{"formula": "PtAl2", "sg": "Fm-3m", "case": "S interstitial migration, in its equilibrium configuration S kicks out a host Pt atom and occupies its site", "xc": "RPBE + harmonic transition-state theory on rescaled r²SCAN geometries and vibrations", "remark": "not checked against measurements; the lowest interstitial has a host atom off its site, which may take a high barrier to reach; in the undisturbed crystal it would dissolve less, bind to vacancies much more strongly and perhaps move faster", "log₁₀ D (D in m²/s) at 100 °C": -33.3, "log₁₀ D (D in m²/s) at 400 °C": -21.5, "log₁₀ D (D in m²/s) at 800 °C": -16.2, "apparent activation energy of the diffusion coefficient at 400 °C [eV]": 1.94, "log10 of the diffusion pre-exponential factor D_0 (m²/s) at 400 °C": -7.0}
{"formula": "additional N atom in a-Ti35Al15N50", "case": "average over simulation cells, without tunneling correction", "xc": "r²SCAN + harmonic transition-state theory", "remark": "not checked against measurements; an unconverged hop may be higher; exchange with the host's own atoms wasn't searched, and may be easier; for H in metallic glasses such barriers are mostly above the measured ones; a learned potential made the glass; may be off by several orders of magnitude", "log₁₀(D/m² s⁻¹) at 25 °C": -63.4, "log₁₀(D/m² s⁻¹) at 100 °C": -52.0, "log₁₀(D/m² s⁻¹) at 400 °C": -31.8}
{"formula": "Ti", "sg": "P63/mmc", "case": "Cl migration by the interstitial mechanism, in the slowest direction, along [001]", "xc": "PBEsol + harmonic transition-state theory on rescaled r²SCAN geometries and vibrations", "remark": "not checked against measurements", "log₁₀ D (D in m²/s) at 100 °C": -25.3, "log₁₀ D (D in m²/s) at 400 °C": -16.6, "log₁₀ D (D in m²/s) at 800 °C": -12.5, "apparent activation energy of the diffusion coefficient at 400 °C [eV]": 1.45, "log10 of the diffusion pre-exponential factor D_0 (m²/s) at 400 °C": -5.7}
{"formula": "ZrC", "sg": "Fm-3m", "case": "O migration by the interstitial mechanism, at rest O takes a site of C and pushes that atom out", "xc": "PBEsol + harmonic transition-state theory on rescaled r²SCAN geometries and vibrations", "remark": "not checked against measurements; most of the impurity would be trapped at vacancies, so a measured diffusivity would be lower; reaching this path from the most stable site may cost more", "log₁₀ D (D in m²/s) at 100 °C": -37.3, "log₁₀ D (D in m²/s) at 400 °C": -24.1, "log₁₀ D (D in m²/s) at 800 °C": -18.0, "apparent activation energy of the diffusion coefficient at 400 °C [eV]": 2.19, "log10 of the diffusion pre-exponential factor D_0 (m²/s) at 400 °C": -7.7}
{"formula": "TiAl3", "sg": "I4/mmm", "case": "Br migration by the interstitial mechanism, at rest Br takes a site of Al and pushes that atom out, in the slowest direction, along [001]", "xc": "PBEsol + harmonic transition-state theory on rescaled r²SCAN geometries and vibrations", "remark": "not checked against measurements; one saddle of the network is mostly a move of host atoms, with an assumed prefactor; most of the impurity would be trapped at vacancies, so a measured diffusivity would be lower", "log₁₀ D (D in m²/s) at 100 °C": -22.9, "log₁₀ D (D in m²/s) at 400 °C": -15.6, "log₁₀ D (D in m²/s) at 800 °C": -12.5, "apparent activation energy of the diffusion coefficient at 400 °C [eV]": 1.17, "log10 of the diffusion pre-exponential factor D_0 (m²/s) at 400 °C": -6.9}
{"formula": "V2AlC", "sg": "P63/mmc", "case": "N interstitial migration, along the fastest diffusion direction, in the (001) plane", "xc": "PBEsol + harmonic transition-state theory on rescaled r²SCAN geometries and vibrations", "remark": "not checked against measurements; one saddle of the network is mostly a move of host atoms, with an assumed prefactor; most of the impurity would be trapped at vacancies, so a measured diffusivity would be lower", "log₁₀ D (D in m²/s) at 100 °C": -32.4, "log₁₀ D (D in m²/s) at 400 °C": -20.6, "log₁₀ D (D in m²/s) at 800 °C": -15.1, "apparent activation energy of the diffusion coefficient at 400 °C [eV]": 1.97, "log10 of the diffusion pre-exponential factor D_0 (m²/s) at 400 °C": -5.9}
{"formula": "Ta2AlC", "sg": "P63/mmc", "case": "N interstitial migration, along the fastest diffusion direction, in the (001) plane", "xc": "r²SCAN + harmonic transition-state theory", "remark": "not checked against measurements; one saddle of the network is mostly a move of host atoms, with an assumed prefactor", "log₁₀ D (D in m²/s) at 100 °C": -43.3, "log₁₀ D (D in m²/s) at 400 °C": -26.6, "log₁₀ D (D in m²/s) at 800 °C": -18.8, "apparent activation energy of the diffusion coefficient at 400 °C [eV]": 2.77, "log10 of the diffusion pre-exponential factor D_0 (m²/s) at 400 °C": -5.8}
{"formula": "WC", "sg": "P-6m2", "case": "Ar migration by the interstitial mechanism, at rest Ar takes a site of C and pushes that atom out, in the fastest direction, nearly isotropic", "xc": "RPBE + harmonic transition-state theory on rescaled r²SCAN geometries and vibrations", "remark": "not checked against measurements; the small cell strains the interstitial, raising its energy; the small cell strains the saddle, raising its energy; most of the impurity would be trapped at vacancies, so a measured diffusivity would be lower", "log₁₀ D (D in m²/s) at 100 °C": -43.9, "log₁₀ D (D in m²/s) at 400 °C": -27.3, "log₁₀ D (D in m²/s) at 800 °C": -19.7, "apparent activation energy of the diffusion coefficient at 400 °C [eV]": 2.74, "log10 of the diffusion pre-exponential factor D_0 (m²/s) at 400 °C": -6.8}
{"formula": "Ni3Al", "sg": "Pm-3m", "case": "P migration by the interstitial mechanism, on the way P takes a site of Ni and pushes that atom out", "xc": "r²SCAN+rVV10 + harmonic transition-state theory on rescaled r²SCAN geometries and vibrations", "remark": "not checked against measurements; run without spin, though r2SCAN would give the crystal moments; most of the impurity would be trapped at vacancies, so a measured diffusivity would be lower", "log₁₀ D (D in m²/s) at 100 °C": -28.9, "log₁₀ D (D in m²/s) at 400 °C": -18.5, "log₁₀ D (D in m²/s) at 800 °C": -13.7, "apparent activation energy of the diffusion coefficient at 400 °C [eV]": 1.74, "log10 of the diffusion pre-exponential factor D_0 (m²/s) at 400 °C": -5.5}